1. Sn₂GePb₇ (#160): DFT-PBEsol average DOS within approximately ±0.2 eV of the Fermi level 0.237 states/eV per atom
2. Cu₂Ag₃Zr₃ (#189): DFT-PBEsol bulk elastic modulus 121 GPa
3. InSb₃SeTe₅ (#160): rVV10 average volume per atom 33 A^3/atom
4. Heusler SnCo₂Mn, +3.38% [110]/[001] shear strain: DFT (r2SCAN) lowest zone-centre optic mode frequency (negative when imaginary) 200.4 cm^-1